Calculated properties

## amorphous oxide with a metal composition of In:Ga:Zn = 5:1:6, In atom (neighbours O at 2.06, 2.12, 2.18 and 2.27 Å; nearest metal Zn at 2.75 Å; 2.03 Å from the defect) with the most spin in its sphere at an O vacancy holding one H (charge 0; as H on metal; the missing O was bonded to 2 In and 2 Zn; nearest metals Zn at 1.9 Å, In at 2.0 Å, In at 2.0 Å, Zn at 2.3 Å and Zn at 3.1 Å)
r2SCAN results
remark: a learned potential made the glass; it may ionize in a larger cell; this form is never the stable one in HSE06
s-orbital spin population in the atom's PAW sphere: 0.078 electrons
l = 1 projected spin population in the atom's PAW augmentation sphere: 0.058 electrons
spin-up minus spin-down d occupation in the atom's PAW sphere: 0.010 electrons

## non-crystalline InGaZnO₄ formed by cooling at 3 kelvin per picosecond, In atom (neighbours O at 2.06, 2.14, 2.17, 2.25, 2.27 and 2.37 Å; nearest metal Zn at 2.96 Å; 5.86 Å from the defect) at an O vacancy holding one H (charge 0; as H on metal; the missing O was bonded to 3 Ga; nearest metals Ga at 1.7 Å, Ga at 1.9 Å, Ga at 2.2 Å, Ga at 3.0 Å and Zn at 3.4 Å)
HSE06 on r2SCAN geometries results
remark: a learned potential made the glass; this form is never the stable one in HSE06
s-orbital spin population in the atom's PAW sphere: 0.001 electrons
l = 1 projected spin population in the atom's PAW augmentation sphere: 0.002 electrons
spin-up minus spin-down d occupation in the atom's PAW sphere: 0.001 electrons

## amorphous oxide with a metal composition of In:Ga:Zn = 2:3:1, In atom (neighbours O at 2.02, 2.09, 2.10, 2.11 and 2.48 Å; nearest metal Ga at 3.13 Å; 5.6 Å from the defect) at an O vacancy holding one H (charge 0; as H on metal; the missing O was bonded to 1 In, 2 Ga and 1 Zn; nearest metals Ga at 1.9 Å, Zn at 2.1 Å, Ga at 2.5 Å, In at 2.7 Å and Ga at 3.3 Å)
LAK on r2SCAN geometries results
remark: a learned potential made the glass; it may ionize in a larger cell; this form is never the stable one in HSE06
s-orbital spin population in the atom's PAW sphere: 0.006 electrons
l = 1 projected spin population in the atom's PAW augmentation sphere: 0.003 electrons
spin-up minus spin-down d occupation in the atom's PAW sphere: 0.001 electrons

## amorphous In-Ga-Zn oxide (In:Ga:Zn = 5:1:3), In atom (neighbours O at 2.13, 2.18, 2.19, 2.20 and 2.60 Å; nearest metal Zn at 3.06 Å; 2.04 Å from the defect) with the most spin in its sphere at an O vacancy with one H 2.4 Å away (charge 0; as H on metal; the missing O was bonded to 2 In, 1 Ga and 1 Zn; the metals nearest to the vacant site are In at 2.0 Å, In at 2.0 Å, In at 2.6 Å, In at 3.3 Å and Ga at 3.5 Å)
HSE06 on r2SCAN geometries results
remark: a learned potential made the glass; the structure isn't a minimum in HSE06; it may ionize in a larger cell; this form is never the stable one in HSE06
s-orbital spin population in the atom's PAW sphere: 0.110 electrons
l = 1 projected spin population in the atom's PAW augmentation sphere: 0.045 electrons
spin-up minus spin-down d occupation in the atom's PAW sphere: 0.008 electrons

## Ga-Zn-O in the amorphous phase (Ga:Zn at. ratio 2:1), Ga atom (neighbours O at 1.80, 1.88 and 1.99 Å; H at 1.79 Å; nearest metal Zn at 2.70 Å; 1.7 Å from the defect) at an O vacancy holding one H (charge 0; as H on metal; the missing O was bonded to 3 Ga; nearest metals Ga at 1.7 Å, Ga at 2.0 Å, Ga at 2.0 Å, Zn at 3.5 Å and Ga at 3.5 Å)
r2SCAN results
remark: a learned potential made the glass; this form is never the stable one in HSE06
s-orbital spin population in the atom's PAW sphere: 0.027 electrons
l = 1 projected spin population in the atom's PAW augmentation sphere: 0.031 electrons
spin-up minus spin-down d occupation in the atom's PAW sphere: 0.012 electrons

## amorphous oxide with a metal composition of In:Ga:Zn = 10:1:1, H atom (neighbours Ga at 1.56 Å (which has 3 O); nearest O at 2.81 and 2.85 Å) at an O vacancy holding one H (charge 0; as H on metal; the missing O was bonded to 2 In and 1 Ga; nearest metals In at 2.1 Å, Ga at 2.2 Å, In at 2.4 Å, Zn at 3.8 Å and In at 3.9 Å)
HSE06 on r2SCAN geometries results
remark: a learned potential made the glass; it may ionize in a larger cell; this form is never the stable one in HSE06
s-orbital spin population in the atom's PAW sphere: 0.012 electrons

## amorphous Ga-Zn oxide (Ga:Zn = 1:2), O atom (neighbours Zn at 1.92 Å (which has 3 O), Zn at 1.93 Å (4 O), Zn at 1.95 Å (4 O), Zn at 2.08 Å (5 O); 3.52 Å from the defect) at an O vacancy holding one H (charge 0; as H on metal; the missing O was bonded to 1 Ga and 3 Zn; nearest metals Zn at 1.7 Å, Zn at 2.0 Å, Zn at 2.1 Å, Ga at 2.2 Å and Zn at 3.3 Å)
LAK on r2SCAN geometries results
remark: a learned potential made the glass; this form is never the stable one in HSE06
s-orbital spin population in the atom's PAW sphere: 0.006 electrons
l = 1 projected spin population in the atom's PAW augmentation sphere: 0.050 electrons

## In-Ga-O in the amorphous phase (In:Ga at. ratio 1:2), In atom (neighbours O at 2.13, 2.13, 2.13, 2.17, 2.34 and 2.51 Å; nearest metal Ga at 3.17 Å; 4.41 Å from the defect) at an O vacancy holding one H (charge 0; as H on metal; the missing O was bonded to 3 Ga; nearest metals Ga at 1.6 Å, Ga at 1.9 Å, Ga at 2.3 Å, In at 3.3 Å and In at 3.7 Å)
HSE06 on r2SCAN geometries results
remark: a learned potential made the glass; it may ionize in a larger cell; this form is never the stable one in HSE06
s-orbital spin population in the atom's PAW sphere: 0.007 electrons
l = 1 projected spin population in the atom's PAW augmentation sphere: 0.002 electrons
spin-up minus spin-down d occupation in the atom's PAW sphere: 0.001 electrons

## amorphous In-Ga-Zn oxide (In:Ga:Zn = 1:1:2), O atom (neighbours Zn at 1.98 Å (which has 4 O), Zn at 2.01 Å (2 O), In at 2.19 Å (6 O), In at 2.26 Å (5 O); 2.77 Å from the defect) at an O vacancy with one H 2.1 Å away (charge 0; as H on metal; the missing O was bonded to 1 In, 1 Ga and 2 Zn; the metals nearest to the vacant site are Zn at 1.6 Å, Zn at 1.9 Å, In at 2.2 Å, Ga at 3.0 Å and Ga at 3.5 Å)
r2SCAN results
remark: a learned potential made the glass; it may ionize in a larger cell; this form is never the stable one in HSE06
s-orbital spin population in the atom's PAW sphere: 0.003 electrons
l = 1 projected spin population in the atom's PAW augmentation sphere: 0.034 electrons

## amorphous oxide with a metal composition of In:Ga:Zn = 1:1:4, Zn atom (neighbours O at 2.01, 2.05 and 2.13 Å; H at 1.64 Å; nearest metal Zn at 2.79 Å; 1.64 Å from the defect) at an O vacancy with one H 2.3 Å away (charge 0; as H on metal; the missing O was bonded to 1 In and 3 Zn; the metals nearest to the vacant site are Zn at 1.7 Å, Zn at 1.8 Å, Zn at 1.8 Å, In at 2.3 Å and Ga at 3.6 Å)
r2SCAN results
remark: a learned potential made the glass; it may ionize in a larger cell; this form is never the stable one in HSE06
s-orbital spin population in the atom's PAW sphere: -0.005 electrons
l = 1 projected spin population in the atom's PAW augmentation sphere: 0.006 electrons
spin-up minus spin-down d occupation in the atom's PAW sphere: 0.019 electrons

## amorphous oxide with a metal composition of In:Ga:Zn = 4:2:3, Zn atom (neighbours O at 1.96, 1.97, 1.97 and 1.98 Å; nearest metal Ga at 3.04 Å; 4.7 Å from the defect) at an O vacancy holding one H (charge 0; as H on metal; the missing O was bonded to 2 In and 2 Zn; nearest metals In at 1.9 Å, Zn at 2.2 Å, In at 2.3 Å, Zn at 2.3 Å and In at 3.3 Å)
LAK on r2SCAN geometries results
remark: a learned potential made the glass; this form is never the stable one in HSE06
s-orbital spin population in the atom's PAW sphere: 0.002 electrons
l = 1 projected spin population in the atom's PAW augmentation sphere: 0.002 electrons
spin-up minus spin-down d occupation in the atom's PAW sphere: 0.002 electrons

## amorphous Ga-Zn oxide (Ga:Zn = 1:1), Ga atom (neighbours O at 1.84, 1.85 and 1.89 Å; nearest metal Zn at 2.94 Å; 1.62 Å from the defect) with the most spin in its sphere at an O vacancy with one H 3.2 Å away (charge 0; as H on metal; the missing O was bonded to 2 Ga and 1 Zn; the metals nearest to the vacant site are Ga at 1.6 Å, Zn at 1.7 Å, Zn at 2.6 Å, Ga at 3.1 Å and Ga at 3.2 Å)
r2SCAN results
remark: a learned potential made the glass; this form is never the stable one in HSE06
s-orbital spin population in the atom's PAW sphere: 0.102 electrons
l = 1 projected spin population in the atom's PAW augmentation sphere: 0.119 electrons
spin-up minus spin-down d occupation in the atom's PAW sphere: 0.006 electrons